Q: What does r2SCAN give for Ce-doped In2O3 (Ia-3, 6.25% of In sites substituted, 1.9×10²¹ cm⁻³) (periodic array of neutral dopants, site beside 6 O, at the undoped r2SCAN lattice, site symmetry 2, no spin-orbit coupling) (remark: not checked against measurements; another form is close in energy, and other methods may prefer it; dopant states pin the Fermi level, so the carrier count is an estimate)?
A: The projection of the CBM state onto Ce is 0.8 % and the minority-minus-majority spin splitting of the conduction band minimum (CBM) is 0.004 eV.